DFT results

[EV93] tetragonal manganese boride (Mn₃B₂) (No. 127): total magnetic moment per atom = 0.89 μB per atom
[TM] Ru4Ni3, (100) film, about 8 Å thick ({221} on the underlying cubic axes), with Fe for the outermost Ru: total magnetic moment per atom = 0.55 μB per atom
[GGA-PBEsol] triclinic lutetium scandium iridium oxide (Lu₅ScIrO₁₂) (No. 1): total magnetic moment per atom = 0.16 μB per atom
[r²SCAN] hexagonal intermetallic MgGdAg(101̄0) surface (No. 189), 13.2 Å film (remark: not the ground state): total magnetic moment per atom = 2.75 μB per atom
[rVV10] monoclinic VSn₂S₂Se₄ (No. 8), ultrathin sheet, 2 layers: total magnetic moment per atom = 0.08 μB per atom
[BEEF-vdW] monoclinic cesium ruthenium oxide (Cs₄RuO₄) (No. 12): total magnetic moment per atom = 0.22 μB per atom
[HSE06+D3(BJ)] monoclinic MoWVSnS₈ (No. 8): total magnetic moment per atom = 0.09 μB per atom
[DFT-LDA] orthorhombic zirconium molybdenum vanadium silicide (Zr₃MoV₂Si₃) (No. 38): total magnetic moment per atom = 0.20 μB per atom
[HSE] tetragonal intermetallic U₂Ir₂Tl (No. 127): total magnetic moment per atom = 0.84 μB per atom
[HSE] CrCo4 (I4/m), (110) surface, 3.9 Å film: total magnetic moment per atom = 1.73 μB per atom
[BEEF-vdW] rhombohedral nickel(101̄1) surface (No. 166), 10.5 Å film: total magnetic moment per atom = 0.65 μB per atom
[HSE12s] intermetallic Pt₃Ag₂, (0001) surface slab, about 12 Å thick, with Ru for the outermost Pt: total magnetic moment per atom = 0.99 μB per atom
[DFT-LDA] monoclinic CrPS₃Te (No. 12), ultrathin sheet, 2 layers: total magnetic moment per atom = 0.50 μB per atom
[r²SCAN] FeCo3Ni3 (P63/m): total magnetic moment per atom = 1.46 μB per atom
[TM] RhPdNiAl (F-43m), (110) surface, 4.2 Å film: total magnetic moment per atom = 0.25 μB per atom
[HSE] tetragonal erbium cobalt carbide (ErCoC) (No. 131): total magnetic moment per atom = 1.54 μB per atom
[r²SCAN] monoclinic manganese carbonate(001) surface (No. 13), 11.6 Å film (remark: not the ground state): total magnetic moment per atom = 1.00 μB per atom
[r²SCAN] monoclinic gadolinium bismuth oxide (GdBiO₄) (No. 14), (001)-oriented surface, 7.7 Å film: total magnetic moment per atom = 1.17 μB per atom
[HSE] intermetallic IrCo₂Al, (110) surface slab, about 7 Å thick, with Ga for the outermost Al: total magnetic moment per atom = 1.08 μB per atom
[GGA-PBEsol] ferric oxide, (100) surface slab, about 10 Å thick: total magnetic moment per atom = 0.67 μB per atom
[DFT-LDA] orthorhombic intermetallic Ti₆Co₅Cu (No. 71): total magnetic moment per atom = 0.00 μB per atom
[r²SCAN] IrCo (Pnma), (010) surface, 8.4 Å film: total magnetic moment per atom = 1.17 μB per atom
[r²SCAN] tetragonal intermetallic ScTa₄Fe₅(110) surface (No. 123), 8.6 Å film: total magnetic moment per atom = 0.51 μB per atom
[HSE] intermetallic Sc₃Ga, (101̄0) surface slab, about 11 Å thick, with Fe for the outermost Sc: total magnetic moment per atom = 0.87 μB per atom
[r²SCAN] LuVO3 (Pnma): total magnetic moment per atom = 0.40 μB per atom
[vdW-DF2] CrI3 (R-3), sheet, 2 layers: total magnetic moment per atom = 0.75 μB per atom
[PBEsol+SOC] tetragonal intermetallic Mn₂CoAl (No. 99): total magnetic moment per atom = 1.67 μB per atom; vs measured: Mn2CoAl (inverse Heusler, F-43m): saturation moment per atom = 0.5 μB
[GGA-PBEsol] sodium barium ruthenium oxide (NaBa₂RuO₆), (110) surface slab, about 12 Å thick, with N for the outermost O: total magnetic moment per atom = 0.00 μB per atom
[HSE] monoclinic intermetallic CoPt₂Ni₃ (No. 8): total magnetic moment per atom = 0.92 μB per atom
[optB88-vdW] orthorhombic intermetallic IrNi₂Pd₃ (No. 38): total magnetic moment per atom = 0.47 μB per atom
[GGA-PBEsol] tetragonal Ti₂Mn₂VNiAl₂ (No. 115) (remark: doubtful): total magnetic moment per atom = 0.00 μB per atom
[LDA+U] trigonal tantalum vanadium oxide (Ta₂VO₆) (No. 162), (112̄0)-oriented surface, 10.3 Å film: total magnetic moment per atom = 0.33 μB per atom